DFT results

According to r2SCAN, Ca5Nb4O15 (0001) (space group P-3m1, no. 164) (outermost layer Ca, subsurface 3 O) has an offset of occupied surface levels above the VB edge of 0.27 eV and a tensile surface stress τ averaged over in-plane directions of -0.5 N/m.
According to r2SCAN, the (112) face of lutetium tantalate (LuTaO4) (space group I41/a, no. 88) (outermost layer O, subsurface 2 O) has an offset of occupied surface levels above the VB edge of 0.37 eV, an E_CBM − E_SS (lowest unoccupied surface state) of 0.11 eV and a tensile surface stress τ averaged over in-plane directions of 1.6 N/m.
At the r2SCAN+U level, calcite-type ferric borate (10-14) (outermost layer O, subsurface FeBO) shows an offset of occupied surface levels above the VB edge of 0.52 eV and a tensile surface stress τ averaged over in-plane directions of 1.7 N/m.
According to r2SCAN, Gd2TiO5 (001) (space group Pnma, no. 62) (outermost layer O, subsurface Gd) has an offset of occupied surface levels above the VB edge of 0.82 eV, an E_CBM − E_SS (lowest unoccupied surface state) of 0.23 eV and a tensile surface stress τ averaged over in-plane directions of 2.0 N/m.
According to r2SCAN, the (100) face of calcium gallate (CaGa2O4) (space group Pna21, no. 33) (outermost layer 3 O, subsurface CaO) has an offset of occupied surface levels above the VB edge of 0.90 eV, an E_CBM − E_SS (lowest unoccupied surface state) of 0.25 eV and a tensile surface stress τ averaged over in-plane directions of -0.4 N/m.
According to r2SCAN, ullmannite-type BiIrSe (210) (outermost layer half a layer of Ir, subsurface Bi2Se2) has an offset of occupied surface levels above the VB edge of 0.17 eV, an E_CBM − E_SS (lowest unoccupied surface state) of 0.20 eV and a tensile surface stress τ averaged over in-plane directions of 0.3 N/m.
At the r2SCAN level, BaRuO4 (011) (space group P21/c, no. 14) (outermost layer O, subsurface O and BaRu) shows an offset of occupied surface levels above the VB edge of 0.19 eV and a tensile surface stress τ averaged over in-plane directions of 0.7 N/m.
According to r2SCAN+U, the (100) surface of K2PbNi(NO2)6 (space group Fm-3) (ending in 2 O over half a plane of K and N) has an offset of occupied surface levels above the VB edge of 0.49 eV, an E_CBM − E_SS (lowest unoccupied surface state) of 0.23 eV and a tensile surface stress τ averaged over in-plane directions of 0.2 N/m.
According to r2SCAN, alpha-sodium monouranate (100) (outermost layer O, subsurface O and Na) has an offset of occupied surface levels above the VB edge of 0.23 eV and a tensile surface stress τ averaged over in-plane directions of -0.2 N/m.
At the r2SCAN+rVV10 level, the (011) face of potassium hydrogen cyanamide (CHKN2) (space group P212121, no. 19) (outermost layer H, subsurface H and N) shows an offset of occupied surface levels above the VB edge of 0.43 eV and a tensile surface stress τ averaged over in-plane directions of 0.1 N/m.
At the r2SCAN+rVV10 level, C8H7NdO9 (001) (space group P-1, no. 2) (outermost layer O (out of HO), subsurface O, half a layer of C, H, H (out of HO) and HO) (remark: 4f levels left out) shows an offset of occupied surface levels above the VB edge of 1.21 eV and a tensile surface stress τ averaged over in-plane directions of 0.3 N/m.
At the r2SCAN+rVV10 level, the (010) face of silver tetraiodozincate (Ag2ZnI4) (space group Pmn21, no. 31) (outermost layer 2 I, subsurface Zn) shows an offset of occupied surface levels above the VB edge of 0.43 eV and a tensile surface stress τ averaged over in-plane directions of 0.3 N/m.
At the r2SCAN level, the (101) surface of Sr2MgGe2O7 (space group P-421m) (ending in O (out of GeO) over Sr, O, O, Ge (out of GeO) and O) shows an offset of occupied surface levels above the VB edge of 0.87 eV and a tensile surface stress τ averaged over in-plane directions of 0.2 N/m.
According to r2SCAN, the (001) surface of GaAsO4 (space group C2221) (ending in half a plane of Ga over O) has an offset of occupied surface levels above the VB edge of 0.63 eV and a tensile surface stress τ averaged over in-plane directions of -1.2 N/m.
At the r2SCAN level, the (120) surface of PtSnS (space group Pca21) (ending in Pt over Sn2S2) shows an offset of occupied surface levels above the VB edge of 0.18 eV, an E_CBM − E_SS (lowest unoccupied surface state) of 0.23 eV and a tensile surface stress τ averaged over in-plane directions of 0.1 N/m.
At the r2SCAN level, orthorhombic indium molybdate (100) (outermost layer O, subsurface O and MoO) shows an offset of occupied surface levels above the VB edge of 0.39 eV and a tensile surface stress τ averaged over in-plane directions of 0.6 N/m.
At the r2SCAN+U level, MnVF5 (11-2) (space group C2/c, no. 15) (outermost layer 2 F, subsurface F) shows an offset of occupied surface levels above the VB edge of 0.36 eV and a tensile surface stress τ averaged over in-plane directions of 1.0 N/m.
According to r2SCAN+U, Cu2Fe2Ge4O13 (010) (space group P21/m, no. 11) (outermost layer half a layer of Cu, subsurface Fe, 4 O, Ge4O5, 4 O, Fe, 2 Cu and Fe) has an offset of occupied surface levels above the VB edge of 0.40 eV and a tensile surface stress τ averaged over in-plane directions of 0.4 N/m.
At the r2SCAN level, KNaGeO3 (100) (space group Pna21, no. 33) (outermost layer Na (out of KNaGeO), subsurface O, KGeO (out of KNaGeO), O, O and KNaGeO) shows an offset of occupied surface levels above the VB edge of 0.44 eV, an E_CBM − E_SS (lowest unoccupied surface state) of 0.20 eV and a tensile surface stress τ averaged over in-plane directions of 0.3 N/m.
According to r2SCAN, the (001) surface of Gd2ZnO4 (space group C2/m) (ending in O over Gd) has an offset of occupied surface levels above the VB edge of 0.16 eV and a tensile surface stress τ averaged over in-plane directions of 0.8 N/m.
According to r2SCAN, the (010) face of calcium azide (Ca(N3)2) (space group Fddd, no. 70) (outermost layer 2 N, subsurface CaN2) has an offset of occupied surface levels above the VB edge of 0.45 eV and a tensile surface stress τ averaged over in-plane directions of 0.0 N/m.
According to r2SCAN, the (010) surface of Ca2TiO4 (space group Pnma) (ending in half a plane of Ca over O) has an offset of occupied surface levels above the VB edge of 0.48 eV, an E_CBM − E_SS (lowest unoccupied surface state) of 0.50 eV and a tensile surface stress τ averaged over in-plane directions of 0.8 N/m.
According to r2SCAN, the (10-11) face of icosahedral boron arsenide (B6As) (outermost layer As, subsurface B) has an offset of occupied surface levels above the VB edge of 0.83 eV, an E_CBM − E_SS (lowest unoccupied surface state) of 0.63 eV and a tensile surface stress τ averaged over in-plane directions of 3.4 N/m.
According to r2SCAN, the (001) face of calcium scandate (CaSc2O4) (space group Pnma, no. 62) (outermost layer O, subsurface O and Ca) has an offset of occupied surface levels above the VB edge of 0.15 eV and a tensile surface stress τ averaged over in-plane directions of 0.1 N/m.
According to r2SCAN, clinopyroxene calcium magnesium metasilicate (001) (outermost layer half a layer of O, subsurface O) has an offset of occupied surface levels above the VB edge of 1.20 eV, an E_CBM − E_SS (lowest unoccupied surface state) of 0.19 eV and a tensile surface stress τ averaged over in-plane directions of 1.9 N/m.
According to r2SCAN, cubic hafnium pyrophosphate (100) (space group Pa-3, no. 205) (outermost layer O, subsurface P) has an offset of occupied surface levels above the VB edge of 1.50 eV and a tensile surface stress τ averaged over in-plane directions of 2.8 N/m.
According to r2SCAN, 2-manganese tetraphosphide (010) (space group P-1, no. 2) (outermost layer P, subsurface P and Mn) has an offset of occupied surface levels above the VB edge of 0.11 eV, an E_CBM − E_SS (lowest unoccupied surface state) of 0.25 eV and a tensile surface stress τ averaged over in-plane directions of 1.0 N/m.
According to r2SCAN+U, 9R-cesium nickel trifluoride (01-12) (outermost layer half a layer of F, subsurface Cs) has an offset of occupied surface levels above the VB edge of 0.24 eV, an E_CBM − E_SS (lowest unoccupied surface state) of 0.51 eV and a tensile surface stress τ averaged over in-plane directions of 0.0 N/m.
At the r2SCAN+rVV10 level, the (110) surface of Sr2SnS4 (space group Ama2) (ending in S over 3 S) shows an offset of occupied surface levels above the VB edge of 0.13 eV and a tensile surface stress τ averaged over in-plane directions of 0.7 N/m.
At the r2SCAN level, the (10-14) face of yttrium(III) sulfate (Y2(SO4)3) (space group R-3c, no. 167) (outermost layer YO2, subsurface O) shows an offset of occupied surface levels above the VB edge of 0.47 eV, an E_CBM − E_SS (lowest unoccupied surface state) of 0.43 eV and a tensile surface stress τ averaged over in-plane directions of 0.4 N/m.
At the r2SCAN level, MoTe2O7 (001) (space group P21/c, no. 14) (outermost layer O, subsurface MoO2) shows an offset of occupied surface levels above the VB edge of 0.37 eV and a tensile surface stress τ averaged over in-plane directions of -0.1 N/m.
At the r2SCAN level, the (10-10) face of painite (CaAl9ZrO15(BO3)) (outermost layer 2 O, subsurface O and 3 O) shows an offset of occupied surface levels above the VB edge of 1.50 eV and a tensile surface stress τ averaged over in-plane directions of 5.2 N/m.